DFT results

DFT-r2SCAN predicts that the (112) facet of Y2Au intermetallic in Pnma has a surface formation energy of 1.20 J/m^2.

DFT-r2SCAN predicts that the (0001) surface of SmZr2N3 in P-3m1 has a surface formation energy of 2.08 J/m^2.

DFT-r2SCAN gives the Be2 Ge1 O4(01-12) surface in R-3 a surface formation energy of 1.44 J/m^2.

DFT-r2SCAN predicts that the (001) facet of Pr2Ru3Ge5 (praseodymium ruthenium germanide) in P4/mnc has a surface formation energy of 1.34 J/m^2.

r2SCAN+rVV10 gives the (201) facet of Ba4TiBi4 intermetallic in C2/c a surface formation energy of 0.52 J/m^2.

DFT-r2SCAN predicts that the (100) facet of BaPdSi (barium palladium silicide) in P213 has a surface formation energy of 0.97 J/m^2.

DFT-r2SCAN predicts that the (0001) surface of Ba2Zr6N9 in P-31m has a surface formation energy of 0.46 J/m^2.

DFT-r2SCAN predicts that the (10-10) facet of Pt3Sn intermetallic in P-6m2 has a surface formation energy of 1.28 J/m^2.

DFT-r2SCAN predicts that the Au2 C2 Si1 Ti4(0001) surface in R3m has a surface formation energy of 0.85 J/m^2.

DFT-r2SCAN gives the (113) facet of OsZnSi (osmium zinc silicide) in Fdd2 (remark: may be polar) a surface formation energy of 1.86 J/m^2.

DFT-r2SCAN gives the beta-TaON(11-1) surface in P21/c a surface formation energy of 1.44 J/m^2.

DFT-PBEsol predicts that the (101) facet of Ca5LuGe3 (calcium lutetium germanide) in Imm2 has a surface formation energy of 0.61 J/m^2.

DFT-r2SCAN predicts that the (010) surface of Cr2RhO6 in Cmmm has a surface formation energy of 1.20 J/m^2.

DFT-r2SCAN gives the (101) facet of W2O7 (tungsten oxide) in I-4 a surface formation energy of 0.63 J/m^2.

DFT-r2SCAN predicts that the (001) facet of Pb2Ta2O7 (lead tantalum oxide) in C2 has a surface formation energy of 0.31 J/m^2.

DFT-r2SCAN predicts that the NiAs-type BaO(10-11) surface in P63/mmc (remark: perhaps lowered by a distortion) has a surface formation energy of 0.55 J/m^2.

DFT-PBEsol predicts that the Ba1 Ca1 In2 Pd3 Pt1 Tl2(012) surface in Pm has a surface formation energy of 0.71 J/m^2.

DFT-r2SCAN predicts that the (100) facet of Ni7Si (nickel silicide) in Fm-3m has a surface formation energy of 2.50 J/m^2.

r2SCAN+rVV10 gives the (101) facet of LaAuI2 (lanthanum gold iodide) in C2/m (remark: perhaps lowered by a distortion) a surface formation energy of 0.27 J/m^2.

DFT-r2SCAN gives the (110) facet of Mn2Ga5 intermetallic in P4/mbm a surface formation energy of 1.08 J/m^2.

DFT-r2SCAN gives the (010) facet of NiPd5 intermetallic in Cmmm a surface formation energy of 1.67 J/m^2.

DFT-r2SCAN gives the (20-21) surface of Nb9B2N8 in P-6m2 a surface formation energy of 2.73 J/m^2.

r2SCAN+rVV10 gives the ordered Hf0.5Ti1.5N(001) surface in Amm2 a surface formation energy of 2.73 J/m^2.

DFT-r2SCAN predicts that the (100) facet of K3Cu3W2S7 (potassium copper tungsten sulfide) in P21 has a surface formation energy of 0.04 J/m^2.

r2SCAN+rVV10 gives the La3 Pb1 S8 Sb4 Se4(100) surface in P1 a surface formation energy of 0.42 J/m^2.

r2SCAN+rVV10 predicts that the Ge1 Te3(01-11) surface in P-3m1 has a surface formation energy of 0.30 J/m^2.

r2SCAN+rVV10 predicts that the (10-17) surface of NaNdS2 in R-3m has a surface formation energy of 0.64 J/m^2.

DFT-r2SCAN predicts that the I1 La7 Li1 O32 Ta7(100) surface in P1 has a surface formation energy of 0.82 J/m^2.

DFT-r2SCAN gives the (101) facet of ScMnB2 (scandium manganese boride) in Pnma a surface formation energy of 2.11 J/m^2.

DFT-r2SCAN predicts that the (10-12) facet of LaSc7Au8Ge8 (lanthanum scandium gold germanide) in P3m1 has a surface formation energy of 1.16 J/m^2.

DFT-r2SCAN predicts that the (100) facet of ZrNi4Zn intermetallic in F-43m (treated as non-magnetic) has a surface formation energy of 2.24 J/m^2.

DFT-r2SCAN predicts that the (001) facet of NaCaIr2O6 (sodium calcium iridium oxide) in Pmmn has a surface formation energy of 0.71 J/m^2.